Simulation summary

With optB88-vdW//rev-vdW-DF2, we obtain for *CH$_{3}$CH$_{2}$OH → *CH$_{3}$CHOH + *H on CH$_{2}$CHCH$_{2}$*-precovered Ru(0001), 2.9 CH$_{2}$CHCH$_{2}$* nm⁻² (1.02 nm² cell) (remark: the same calculation in rev-vdW-DF2 missed its lab check on clean surfaces' barriers; it binds differently on the clean surface) a transition-state energy relative to that on the clean surface, both referenced to the gas phase of 0.38 eV.